| Compound | Symmetry | Case | Functional | Remark | Result |
|---|---|---|---|---|---|
| Pd2GeSi | P21 | - | r2SCAN meta-GGA | - | N(E) within ~0.2 eV of EF 0.285 states/eV per atom |
| GeSi5 | P-1 | C substituting for Ge (CGe), 1 out of 4 | rSCAN | doubtful: it includes the strain energy of another functional's geometry | ΔE_sub 1.74 eV |
| In4GaAlP6 | Pm | - | DFT (PBE) | - | theoretical density 4.199 g/cm^3; mean distance to the closest neighbouring atom 2.467 Å; cell length a 7.113 Å; b-axis lattice constant 4.101 Å; cell parameter along the c axis 10.05 Å; β angle of the conventional unit cell 90.14 deg |
| SbGaSe2Te | R3m | sheet, 3 layers | PBE+D3(BJ) | - | mean distance to the closest neighbouring atom 2.761 Å; thickness t measured between outermost atomic centres 25.46 Å; mean layer spacing 9.426 Å |
| Mg2Cd2I5Cl3 | - | isolated sheet | PET-MAD-S 1.6 (machine-learned potential) | - | E_f -1.35 eV per atom |
| Sr2LaRuO6 | R-3 | Ca substituting for La (CaLa), 1 out of 4 | r2SCAN+D3(BJ) | not the ground state; doubtful | net spin magnetization integrated over the cell 11 μB |
| pyrite-type NiS2 | Pa-3 | neutral S vacancy (VS), 24-atom supercell, Ni-rich conditions | DFT (PBEsol) | - | defect formation energy 0.58 eV |
| NbMoSe4 | Pmma | - | PBE+rVV10L | doubtful | N(E) within ~0.4 eV of EF 0.492 states/eV per atom |
| InGa2Al3As6 | Cm | - | DFT (PBEsol) | - | E_f -0.34 eV per atom |
| In2SeS | P63mc | - | PBE+D3(BJ) | - | average electron effective mass 0.11 m₀ |
| NdS | Fm-3m | neutral Nd vacancy (VNd), 32-site supercell | DFT (PBEsol) | - | mean outward displacement of first-shell atoms from the defect site 0.010 Å; maximum atomic displacement in the host lattice 0.025 Å |
| Al5Ga3PAs7 | Cm | - | GFN1-xTB (tight binding) | - | cell volume per atom 22.4 Å^3/atom |
| InSc2BN4(010) slab | Cm | 3.4 Å thick film | DFT (PBEsol) | - | mean distance to the closest neighbouring atom 1.742 Å; film thickness (nucleus to nucleus) 3.267 Å; shortest interatomic distance 1.461 Å |
| ordered Ta0.5Nb0.5(010) slab | Cmmm | 4.6 Å thick film | DFT (PBE) | - | calculated band gap 0.00 eV |
| La4MnFe3Si4 | I-42m | - | PET-OMat-S (machine-learned potential) | - | cell volume per atom 20.4 Å^3/atom |
| CsLiSO4 | P63 | Ba substituting for Cs (BaCs), 1 out of 4 | DFT (PBE) | - | net spin magnetization integrated over the cell 1 μB; maximum atom-resolved spin moment 0.083 μB |